Q: What does HSE give for Nb2AuB2 (space group Cmmm) (remark: doubtful: it includes the strain energy of another functional's geometry)?
A: The formation energy is -0.64 eV per atom.

Task: estimate the r²SCAN+D4 result for KCuCl₂ (space group I4̄2d) (-1.5% isotropic strain within the (001) plane).
Answer: energy relative to the unstrained cell 2.053 meV/atom and mean in-plane stress, positive in tension -0.928 GPa

Task: estimate the CHGNet 0.3.0+D3(BJ) (machine-learned potential) result for Sr₂CoZnO₂Se₂ (space group P3m1) (under uniaxial strain of -1.5% in the [112̄0] direction, other dimensions fixed) (remark: not the ground state).
Answer: energy relative to the unstrained cell 1.094 meV/atom and uniaxial stress, positive in tension -1.181 GPa

Task: estimate the PET-OMat-S (machine-learned potential) result for Mg₂HgZn₂S₅ (space group R3m).
Answer: volume 22.6 Å³ per atom

Task: estimate the HISS result for Zr4CuPdAs6 (space group I-42m).
Answer: calculated band gap 0.00 eV

Task: estimate the SOGGA result for MnCo (space group Pmma) (at 2 GPa) (remark: without LO-TO splitting).
Answer: highest zone-center phonon frequency 335 cm⁻¹

Task: estimate the GGA-PBEsol result for MgY3N (space group Pm-3m) (+1.5% biaxial strain in the (001) plane).
Answer: lowest optical phonon at the zone centre (negative if imaginary) 118.1 cm⁻¹

Q: What does GGA-PBEsol give for CaNiAuSi₂ (space group I4̄m2) (remark: without LO-TO splitting)?
A: The highest zone-center phonon frequency is 411 cm⁻¹.

Task: estimate the r²SCAN result for Mg₃CdSSeTe₂ (space group Cm).
Answer: lowest optical phonon at the zone centre (negative if imaginary) 57.52 cm⁻¹, mean electronic relative permittivity 5.035 and long-wavelength refractive index (mean over directions) 2.244

Task: estimate the revTPSS result for InAsO4 (space group I-4) (remark: doubtful: it includes the strain energy of another functional's geometry).
Answer: formation energy -1.25 eV per atom
In the lab, InAsO4 (phase not stated) shows a formation enthalpy of -233.8 kcal/mol (298 K).

Task: estimate the r²SCAN+D3(BJ) result for RbScGeBr6 (space group P312).
Answer: mean electronic relative permittivity 3.590, long-wavelength refractive index (mean over directions) 1.895 and birefringence (extraordinary less ordinary index) -0.267

Task: estimate the BEEF-vdW result for EuAgSF (space group P4/nmm).
Answer: density of states within about 0.2 eV of the Fermi level 3.006 states/eV per atom, spin polarisation near the Fermi level 98.59 % and largest spin moment on one atom 6.619 μB

Q: What does vdW-DF2 give for CrIrSe (space group Cmcm)?
A: The density of states within about 0.2 eV of the Fermi level is 0.476 states/eV per atom.

Q: What does GGA-PBEsol give for Ag₂SnCdCl₆ (space group R3)?
A: The bulk modulus is 44 GPa.

Task: estimate the r²SCAN+D3(BJ) result for SiWO5 (space group C2/c).
Answer: hole mass (harmonic mean over directions) 3.615 m_e

Q: What does evGW0@r²SCAN give for BaZnOSe (space group P6₃mc) (at the lattice parameters of BaZnOS)?
A: The calculated band gap is 3.93 eV.

Task: estimate the HSE result for InB3P2As2 (space group Amm2).
Answer: volume 16.0 Å³ per atom

Q: What does GGA-PBEsol give for ordered Ge₀.₆₂₅Si₀.₃₇₅ (space group R3m)?
A: The volume is 21.6 Å³ per atom.

Task: estimate the r²SCAN result for Sc₄S₃O₃ (space group C2).
Answer: mean electron effective mass 0.70 electron masses

Task: estimate the SevenNet-l3i5 (machine-learned potential) result for Ir₅Ru (space group P4/mmm).
Answer: formation energy -0.02 eV per atom

Task: estimate the PBEsol+SOC result for MnAu5 (space group P-62m) (at 9 GPa).
Answer: net magnetic moment 0.70 μB per atom

Task: estimate the r²SCAN+rVV10 result for Ca₃GeF₂ (space group Cmcm).
Answer: calculated band gap 1.33 eV

Q: What does LDA give for Sr₂CuZn (space group R3m) (at the lattice parameters of Sr₂PtZn)?
A: The density of states within about 0.2 eV of the Fermi level is 0.674 states/eV per atom and the mean Fermi velocity is 4.888 10⁵ m/s.

Q: What does MACE-MPA-0 (machine-learned potential) give for Ti₂TaSn (space group Cmcm)?
A: The shear modulus (Hill average) is 63.24 GPa, the Young's modulus (Hill average) is 165.6 GPa, the Poisson's ratio (Hill average) is 0.309, the longitudinal speed of sound in a polycrystal is 5.001 km/s, the transverse speed of sound in a polycrystal is 2.630 km/s and the elastic Debye temperature is 334.4 K.